Ni3Cr2S6 (P-31m) was studied in HSE, where its calculated band gap equals 1.38 eV. RbYO2 (P63/mmc) was studied in HSE, where its average volume per atom equals 17.0 Å³ per atom. Within r²SCAN, ScPdAl (P-62m) is found to have a D_calc of 5.63 g/cm^3, a ΔE vs. competing phases of 18 meV/atom, a cohesive energy of 4.78 eV per atom and a density of states at the Fermi level of 0.76 per eV per atom. Within HSE, BaSr4PbBi2 (I-4m2) is found to have a calculated band gap of 0.96 eV. Within HSE, Li2Al2SeSCl4 (C2) is found to have a calculated direct gap E_g^dir of 5.48 eV. Within r²SCAN, LiScAs2O7 (C2) is found to have an average volume per atom of 12.5 Å³ per atom. K2RuTaO6 (Fm-3m) was studied in HSE, where its average volume per atom equals 12.1 Å³ per atom. Within r²SCAN, NaAuH2 (R-3m) is found to have a ΔE_f of -0.23 eV per atom. Within HSE, Cs4BeP2 (C2/m) is found to have a calculated direct gap E_g^dir of 2.39 eV. CrV2O4 (I41/amd) was studied in r²SCAN, where its magnetic moment per atom equals 1.14 Bohr magnetons per atom. Within r2SCANh, CaGa6N6 (P-3m1) is found to have a calculated band gap of 1.11 eV. Na2PdHg (F-43m) was studied in r²SCAN, where its D_calc equals 7.34 g/cm^3, its ΔE vs. competing phases equals 4 meV/atom, its cohesive energy equals 1.88 eV per atom and its density of states at the Fermi level equals 0.31 per eV per atom. SrAgSb (P-6m2) was studied in r²SCAN, where its calculated band gap equals 0.00 eV. Within PBEsol+DMFT at 600 K, Rb2CuCoF6 (Cmmm) is found to have a magnetic-ion PDOS normalized to the total DOS at the poorer DMFT gap edge (0 when the gap is absent or determined by a wide band) of 47 % and a DMFT average long-lived local moment per Co atom of 2.9 Bohr magnetons. Within r2SCAN+rVV10, Li2CO3 (lithium carbonate) (C2) is found to have a ΔE_f of -2.02 eV per atom. In the lab, Li2CO3 (C2/c) shows a formation enthalpy of -1215.9 kJ/mol, or -2.1003 eV/atom (298 K). SrFeO4 (strontium ferrate(VI)) (I41/a) was studied in r²SCAN, where its maximum local moment m_max equals 1.27 Bohr magnetons, its magnetization equals 0.00 T and its min(E_non-FM) − E_FM equals -10 meV per magnetic atom.